First-principles data

θ-TaN(0001), with a full layer of NH in the places of the next N versus amorphous SiO2 with 4.1 OH per nm², initial uptake of HfCl4 with no inhibitor, precursor at 10 Pa / transition-state theory on rev-vdW-DF2//r2SCAN+rVV10 (no better than guessing on published processes) (remark: this method missed its lab check on sticking probabilities; first steps on ideal surfaces, not a film's selectivity; one patch of a glass that a learned potential made; the slab has a lower form; this approach missed its lab check on selectivity) / log10 of the uptake rate on NH-covered TaN over that on SiO2 (150 °C): 0.1 / log10 of the uptake rate on NH-covered TaN over that on SiO2 (250 °C): 0.4 / log10 of the uptake rate on NH-covered TaN over that on SiO2 (350 °C): 1.0
asymmetric 33.6° grain boundary (-2 -13 5)/(-3 -3 2) (Σ33) in fcc Cu / r2SCAN / largest interstitial void radius (void center to nearest nucleus): 1.97 angstrom
gas-phase reaction WCl6 → WCl5 + Cl / r2SCAN-D4//PBE0-D3(BJ) (remark: spin-orbit coupling is treated only roughly) / ΔrH(298 K): 240.9 kJ mol⁻¹
cubic yttrium oxide [Ia-3, cubic], Cd dopant on an Y site, on the 8a site with 6 O neighbours at a mean 2.28 Å / HSE06 (remark: a charge may not be stable; the carriers may be the host's own; the host's gap may be too narrow; not checked against measurements) / transition level ε(3−/−) measured from the VBM: 5.41 eV / transition level ε(3−/−) measured down from the CBM: 0.25 eV
monoclinic ZrO2(010) sandwiched between TiN(001) electrodes with an excess of 5.5 O atoms/nm², mean line of the regular O atoms 3 to 5.5 Å from the metal in the monoclinic ZrO2(010) in a stack / LAK ΔSCF on r2SCAN geometries (remark: one small model of the interface; the oxide's binding energies are probably too high) / XPS binding energy of O 1s with respect to the Fermi level, calibrated to a single experimental line: 530.48 eV
elementary step AlClF2* + * → AlF2* + Cl* on RuAl(100) with Al termination / optB88-vdW//rev-vdW-DF2 (remark: this method puts whole depositions too far uphill) / reaction energy E_rxn, non-interacting separate adsorbates: 0.54 eV
monoclinic hafnium oxide, N interstitial defect, in its lowest form at each charge / DD-r2SCAN (remark: not checked against measurements) / relaxation volume in charge state +1 with the Fermi level at the valence band maximum: 1.9 Å^3 / relaxation volume for q = +1, EF at the CBM: 3.1 Å^3 / strain derivative of the defect formation energy, dE_f/dε, for biaxial tension in the (001) plane, q = +1, EF at the VBM: -89 meV/% / dE^f/dε under [100] uniaxial tension, charge state +1, EF = EV: 7 meV/%
gaseous BH(NMe2)2, name: bis(dimethylamino)borane / PBE0-D3(BJ)//ωB97X-D3(BJ) (remark: not checked against measurements) / adiabatic ionization energy: 7.45 eV
B4 zinc oxide, H interstitial defect neighboring a N dopant on an O site, in its lowest form at each charge / r2SCAN (remark: not checked against measurements) / P_min (q = 0), lowest principal value of the elastic dipole tensor Pij (P > 0 for expansion): -0.3 eV / median of the three elastic dipole tensor eigenvalues for the defect with charge 0 (positive when the crystal tends to expand): 3.7 eV / elastic dipole tensor, max. principal value (q = 0, > 0 for expansion): 4.4 eV
the first intermediate in the aqueous cleavage of the Si-N bond of Si(NH2)2F-NH2 (a cluster model of silicon nitride) by HF with H3O⁺, 3 further explicit waters, etchant at 1 mol/L, its parts already together, associative path; at this point: adduct / B3LYP-D4/C-PCM / length of the Si–N bond to the leaving group: 1.709 angstrom
gas-phase reaction TaO(NMe2)3 → Ta(O)H(NMe2)2 + MeN=CH2 / transition-state theory on PBE0-D3(BJ) (remark: not checked against measurements) / log10 of the first-order rate coefficient at the high-pressure limit, in s⁻¹, at 200 °C: -9.3 / log10 of the first-order rate coefficient at the high-pressure limit, in s⁻¹, at 300 °C: -5.3 / log10 of the first-order rate coefficient at the high-pressure limit, in s⁻¹, at 400 °C: -2.5
bare Si(100), with buckled dimers (p(2×2)), gain peak (mostly the antisymmetric C-H stretch of CH3 bonded to Si) in the infrared difference spectrum (after less before, reacting groups only, field normal to the surface, 20 cm-1 line width) of the step SiMe3Cl → SiMe3* + Cl*, 1.2 nm² cell / r2SCAN+rVV10 (remark: the product may have lower forms) / harmonic vibrational wavenumber ν̃: 3087 cm-1
atomic H adsorbed on GaAs(100)-(2×2), ending in As dimers with one H each, coverage 0.78 per nm², reacted: H2 (with H from the surface, unbound) / RPBE-D3//r2SCAN+rVV10 (remark: not checked against measurements; other products may be lower) / E_ads for reactive adsorption from the gas phase (negative if exothermic): -1.67 eV
reaction Cu(iPr-amd)* → Cu(CH3CH(CH2)NC(CH3)NCH(CH3)CH3)* + H* on Al-terminated θ-CuAl2(001), iPr-amd: N,N'-diisopropylacetamidinate / RPBE//rev-vdW-DF2 (remark: this method puts whole depositions too far uphill) / reaction energy E_rxn, non-interacting separate adsorbates: 0.29 eV
Al0.75Sc0.25N (wurtzite), Zr content 6.25% of cation sites, compensating cation vacancies 2.08% of cation sites, stress-free, one quasi-random Al32Sc12Zr3N48 cell, uniform polarization reversal through the layered hexagonal structure / r2SCAN+rVV10 / transition-state volume per cation: 21.99 Å^3 / saddle-point c/a ratio: 1.280 / theoretical bandgap (at the transition state): 2.1 eV
fully oxygen-covered TiN(111), with the O adatoms extending the N sublattice and a third of them carrying H, C atom (bonded to H, O and C, and to Ti of the surface) of intact adsorbed benzaldehyde, coverage 1.08 per nm² / RPBE ΔSCF on r2SCAN+rVV10 geometries (remark: its lab check passed, but had no case like this; an idealized termination; a bond of the surface opens) / Fermi-referenced C 1s XPS binding energy calibrated to a single measured peak: 284.85 eV